DFT results

When MgZn₂Sb₃ [No. 14] (temperature: 600, bands: hse06, carriers: holes, doping: 19) is calculated with r2SCAN's bands fitted to HSE06's (with spin-orbit coupling), the E_CBM − E_VBM of the bands used (HSE06+SOC) is 0.74 eV.

We ran r2SCAN with the gap of HSE06, with independent particles on AlTiNbO6 [P42nm] and found that its extinction coefficient k of the film at 193 nm is 1.60 and its n_film(193 nm) is 1.90.

When GeSiBr [No. 194] is calculated with rev-vdW-DF2, the formation enthalpy is -0.27 eV/atom.

We ran strained cells' levels (r2SCAN, without spin-orbit coupling) on calcium polonide [No. 194] (temperature: 900, bands: hse06, carriers: electrons, doping: 19) and found that its electron deformation potential is 2.5 eV.

When Ca₃Ta₂Nb₄O₁₂ [No. 25] is calculated with HSE06 hybrid DFT, the lattice thermal conductivity along the most conductive direction at room temperature from the Boltzmann transport equation with HSE06 is 29.58 W/(m·K).

We ran r2SCAN meta-GGA on Os8Ga4Sn3Ge6 [C2/c] and found that its incompressibility is 193 GPa.

When Lu4Sc9Si2S11 [P-1] (wavelength: 555, thickness: 200) is calculated with r2SCAN meta-GGA, the reflectance contrast between polarisations at 555 nm is 2 points.

We ran r2SCAN meta-GGA on a (010)-oriented ScHfZrN₃ surface [No. 44] and found that its surface energy is 1.63 J/m².

When Cs₄Al₃Ti₄BO₁₆ [No. 121] is calculated with r2SCAN, static, by perturbation theory, the static SHG d_max (parallel polarizations) is 4.22 pm/V and the static powder d_eff is 3.09 pm/V.

We ran r2SCAN meta-GGA on ScNbSe2 [P-6m2] and found that its formation enthalpy is -1.24 eV/atom.

We ran r2SCAN+rVV10 on AgNbS₂ [No. 194] and found that its mean atomic volume is 18.9 Å³ per atom.

We ran r2SCAN+rVV10 on BaPdAs₂O₇ [No. 12] and found that its formation enthalpy is -1.66 eV/atom.

We ran Boltzmann equation in PET-MAD, on a structure that the potential relaxed and DFT didn't on Lu₆MoO₁₂ [No. 148] (temperature: 300) and found that its wave-like tunneling fraction of κL at room temperature from the Boltzmann transport equation with a machine learning potential is 18.00 %, its fractional four-phonon scattering rate Γ4/Γ_tot of heat-carrying phonons at room temperature from the Boltzmann transport equation (BTE) using an ML interatomic potential is 14.0 %, its MFP below which phonons contribute 50% of κ_lat at room temperature (ML potential, BTE) is 17.1 nm, its BTE-calculated a-axis lattice thermal conductivity κL at room temperature using a machine learning potential (MLP) is 2.32 W/(m·K), its κ_lat along the b axis at room temperature from the phonon Boltzmann equation with a machine-learned potential is 2.32 W/(m·K) and its κph ∥ c (300 K, BTE, ML potential) is 3.94 W/(m·K).

When a (010)-oriented LiLaMg₂ surface [No. 63] (alternate slab termination) is calculated with r2SCAN meta-GGA, the surface energy is 0.76 J/m².

We ran r2SCAN+rVV10 on tin(IV) sulfate [No. 147] and found that its magnetic moment per atom is 0.00 μB/atom.

We ran Boltzmann transport with scattering in proportion to the density of states (r2SCAN's bands fitted to HSE06's, with spin-orbit coupling) on Sn₂TeS [No. 31] (temperature: 900, bands: hse06, doping: 19) and found that its Seebeck coefficient α at 900 K for 10¹⁹ cm⁻³ electron doping with relaxation time τ ∝ 1/DOS is -322 μV/K and its thermoelectric power for 10¹⁹ holes/cm³ at 900 K in the DOS scattering model is 314 μV/K.